Simulation summary

the gas-phase protolysis Ni(CH2CHCH2)Cp + CH3CH2OH → Ni(CH3CH2O)Cp + CH3CHCH2 | transition-state theory with Eckart tunneling on ωB97M-V//ωB97X-D3(BJ) (remark: this method missed its lab check on rates; needs a change of spin, so may be far slower; another path, which needs no crossing of spins, may set the rate) | base-10 logarithm of the probability of reaction per collision on the triplet surface at 100 °C in the high-pressure limit -12.4 | base-10 logarithm of the probability of reaction per collision on the triplet surface at 200 °C in the high-pressure limit -10.9 | base-10 logarithm of the probability of reaction per collision on the triplet surface at 300 °C in the high-pressure limit -9.9 | base-10 logarithm of the probability of reaction per collision on the triplet surface at 400 °C in the high-pressure limit -9.1
the gas-phase silylation Al(CH3)2Cl + Si2Cl6 → Al(SiCl3)(CH3)2 + SiCl4 | transition-state theory with Eckart tunneling on ωB97M-V//ωB97X-D3(BJ) (remark: not checked against measurements) | decadic logarithm of the fraction of reactive collisions in the infinite-pressure limit at 100 °C -25.8 | decadic logarithm of the fraction of reactive collisions in the infinite-pressure limit at 200 °C -21.6 | decadic logarithm of the fraction of reactive collisions in the infinite-pressure limit at 300 °C -18.9 | decadic logarithm of the fraction of reactive collisions in the infinite-pressure limit at 400 °C -16.9
the gas-phase ligand exchange PtH(CH3)2Cp + SiH4 → PtH2(CH3)Cp + SiH3CH3 | transition-state theory with Eckart tunneling on ωB97M-V//ωB97X-D3(BJ) (remark: not checked against measurements) | decadic logarithm of the fraction of reactive collisions in the infinite-pressure limit at 100 °C -32.0 | decadic logarithm of the fraction of reactive collisions in the infinite-pressure limit at 200 °C -26.3 | decadic logarithm of the fraction of reactive collisions in the infinite-pressure limit at 300 °C -22.6 | decadic logarithm of the fraction of reactive collisions in the infinite-pressure limit at 400 °C -20.0
gas-phase ligand-exchange reaction Hf(CH3O)4 + SiH2Cl2 → Hf(CH3O)3Cl + SiH2ClOCH3 | transition-state theory with Eckart tunneling on ωB97M-V//ωB97X-D3(BJ) (remark: not checked against measurements; overstated, as the saddle lies below the reactants) | decadic logarithm of the fraction of reactive collisions in the infinite-pressure limit at 100 °C -2.7 | decadic logarithm of the fraction of reactive collisions in the infinite-pressure limit at 200 °C -3.3 | decadic logarithm of the fraction of reactive collisions in the infinite-pressure limit at 300 °C -3.7 | decadic logarithm of the fraction of reactive collisions in the infinite-pressure limit at 400 °C -4.0
the gas-phase ligand exchange TiH(N(CH3)2)2Cl + SiH4 → TiH2(N(CH3)2)2 + SiH3Cl | transition-state theory with Eckart tunneling on ωB97M-V//ωB97X-D3(BJ) (remark: not checked against measurements; a lower saddle may exist; one step's saddle wasn't found in DFT) | decadic logarithm of the fraction of reactive collisions in the infinite-pressure limit at 100 °C -21.9 | decadic logarithm of the fraction of reactive collisions in the infinite-pressure limit at 200 °C -18.3 | decadic logarithm of the fraction of reactive collisions in the infinite-pressure limit at 300 °C -16.0 | decadic logarithm of the fraction of reactive collisions in the infinite-pressure limit at 400 °C -14.3
the gas-phase oxygen transfer Mo(CH2CHCHCH2)2 + N2O → MoO(CH2CHCHCH2)2 + N2 | transition-state theory with Eckart tunneling on ωB97M-V//ωB97X-D3(BJ) (remark: this method missed its lab check on rates; needs a change of spin, so may be far slower; overstated, as the saddle lies below the reactants; a far lower saddle may exist) | base-10 logarithm of the probability of reaction per collision on the triplet surface at 100 °C in the high-pressure limit 0.0 | base-10 logarithm of the probability of reaction per collision on the triplet surface at 200 °C in the high-pressure limit -0.2 | base-10 logarithm of the probability of reaction per collision on the triplet surface at 300 °C in the high-pressure limit -0.6 | base-10 logarithm of the probability of reaction per collision on the triplet surface at 400 °C in the high-pressure limit -1.0
gas-phase oxygen transfer Rh(acac)(cod) + N2O → RhO(acac)(cod) + N2, acac: acetylacetonate, cod: 1,5-cyclooctadiene | transition-state theory with Eckart tunneling on ωB97M-V//ωB97X-D3(BJ) (remark: this method missed its lab check on rates; needs a change of spin, so may be far slower; a far lower saddle may exist) | base-10 logarithm of the probability of reaction per collision on the triplet surface at 100 °C in the high-pressure limit -27.0 | base-10 logarithm of the probability of reaction per collision on the triplet surface at 200 °C in the high-pressure limit -22.1 | base-10 logarithm of the probability of reaction per collision on the triplet surface at 300 °C in the high-pressure limit -18.8 | base-10 logarithm of the probability of reaction per collision on the triplet surface at 400 °C in the high-pressure limit -16.5
gas-phase abstraction reaction of Br atoms with RhH(CO)4 to give Rh(CO)4 and HBr | transition-state theory with Eckart tunneling on ωB97M-V//ωB97X-D3(BJ) (remark: not checked against measurements; in ωB97M-V at 300 °C it's limited by collisions, so only an upper bound; overstated, as the saddle lies below the reactants) | decadic logarithm of the fraction of reactive collisions in the infinite-pressure limit at 100 °C 0.0 | decadic logarithm of the fraction of reactive collisions in the infinite-pressure limit at 200 °C -0.1 | decadic logarithm of the fraction of reactive collisions in the infinite-pressure limit at 300 °C -0.2 | decadic logarithm of the fraction of reactive collisions in the infinite-pressure limit at 400 °C -0.3
Rh(Me-amd)(CO)2(g) + NH2(g) → Rh(CH3NC(CH2)NCH3)(CO)2(g) + NH3(g), Me-amd: N,N'-dimethylacetamidinate | transition-state theory with Eckart tunneling on ωB97M-V//ωB97X-D3(BJ) (remark: not checked against measurements) | decadic logarithm of the fraction of reactive collisions in the infinite-pressure limit at 100 °C -7.9 | decadic logarithm of the fraction of reactive collisions in the infinite-pressure limit at 200 °C -7.3 | decadic logarithm of the fraction of reactive collisions in the infinite-pressure limit at 300 °C -6.8 | decadic logarithm of the fraction of reactive collisions in the infinite-pressure limit at 400 °C -6.4
gas-phase ligand exchange via proton transfer RhCl3 + HN(CH3)2 → Rh(N(CH3)2)Cl2 + HCl | transition-state theory with Eckart tunneling on ωB97M-V//ωB97X-D3(BJ) (remark: this method missed its lab check on rates; a ground state's spin is unsure; needs a change of spin, so may be far slower; overstated, as the saddle lies below the reactants; the pair may be trapped as a complex) | log10 of the fraction of collisions leading to reaction at 100 °C (singlet path, high-pressure limit) 0.0 | log10 of the fraction of collisions leading to reaction at 200 °C (singlet path, high-pressure limit) -0.4 | log10 of the fraction of collisions leading to reaction at 300 °C (singlet path, high-pressure limit) -1.0 | log10 of the fraction of collisions leading to reaction at 400 °C (singlet path, high-pressure limit) -1.5
the gas-phase abstraction Ir(EtCp)(CO)2 + O → Ir(cyclo[C(CHCH3)CHCHCHCH])(CO)2 + OH | transition-state theory with Eckart tunneling on ωB97M-V//ωB97X-D3(BJ) (remark: not checked against measurements; overstated, as the saddle lies below the reactants) | decadic logarithm of the fraction of reactive collisions in the infinite-pressure limit at 100 °C -0.2 | decadic logarithm of the fraction of reactive collisions in the infinite-pressure limit at 200 °C -0.7 | decadic logarithm of the fraction of reactive collisions in the infinite-pressure limit at 300 °C -1.1 | decadic logarithm of the fraction of reactive collisions in the infinite-pressure limit at 400 °C -1.4
the gas-phase abstraction Si(CH3)4 + CH3 → Si(CH2)(CH3)3 + CH4 | transition-state theory with Eckart tunneling on ωB97M-V//ωB97X-D3(BJ) | decadic logarithm of the fraction of reactive collisions in the infinite-pressure limit at 100 °C -9.0 | decadic logarithm of the fraction of reactive collisions in the infinite-pressure limit at 200 °C -7.9 | decadic logarithm of the fraction of reactive collisions in the infinite-pressure limit at 300 °C -7.1 | decadic logarithm of the fraction of reactive collisions in the infinite-pressure limit at 400 °C -6.5
gas-phase ligand exchange VOCl3 + Al(N(CH3)2)3 → VO(N(CH3)2)Cl2 + Al(N(CH3)2)2Cl | transition-state theory with Eckart tunneling on ωB97M-V//ωB97X-D3(BJ) (remark: not checked against measurements; one step's saddle wasn't found in DFT; overstated, as the saddle lies below the reactants) | decadic logarithm of the fraction of reactive collisions in the infinite-pressure limit at 100 °C -1.5 | decadic logarithm of the fraction of reactive collisions in the infinite-pressure limit at 200 °C -2.7 | decadic logarithm of the fraction of reactive collisions in the infinite-pressure limit at 300 °C -3.5 | decadic logarithm of the fraction of reactive collisions in the infinite-pressure limit at 400 °C -4.0
gas-phase formation of MoO2(CH3O)2 and HBr from MoO2(CH3O)Br and CH3OH by protonolysis | transition-state theory with Eckart tunneling on ωB97M-V//ωB97X-D3(BJ) (remark: this method missed its lab check on rates) | decadic logarithm of the fraction of reactive collisions in the infinite-pressure limit at 100 °C -9.4 | decadic logarithm of the fraction of reactive collisions in the infinite-pressure limit at 200 °C -8.6 | decadic logarithm of the fraction of reactive collisions in the infinite-pressure limit at 300 °C -8.1 | decadic logarithm of the fraction of reactive collisions in the infinite-pressure limit at 400 °C -7.7
gas-phase protonolysis of the hfac ligand of Ir(hfac)(CO)2 by N2H4, forming Ir(NH2NH)(CO)2 and Hhfac, Hhfac: hexafluoroacetylacetone (enol), hfac: hexafluoroacetylacetonate | transition-state theory with Eckart tunneling on ωB97M-V//ωB97X-D3(BJ) (remark: this method missed its lab check on rates) | decadic logarithm of the fraction of reactive collisions in the infinite-pressure limit at 100 °C -12.2 | decadic logarithm of the fraction of reactive collisions in the infinite-pressure limit at 200 °C -10.9 | decadic logarithm of the fraction of reactive collisions in the infinite-pressure limit at 300 °C -10.0 | decadic logarithm of the fraction of reactive collisions in the infinite-pressure limit at 400 °C -9.3
the gas-phase silylation Hf(N(CH3)2)4 + SiHCl3 → Hf(N(CH3)2)3(SiCl3) + HN(CH3)2 | transition-state theory with Eckart tunneling on ωB97M-V//ωB97X-D3(BJ) (remark: not checked against measurements) | decadic logarithm of the fraction of reactive collisions in the infinite-pressure limit at 100 °C -12.6 | decadic logarithm of the fraction of reactive collisions in the infinite-pressure limit at 200 °C -11.2 | decadic logarithm of the fraction of reactive collisions in the infinite-pressure limit at 300 °C -10.2 | decadic logarithm of the fraction of reactive collisions in the infinite-pressure limit at 400 °C -9.6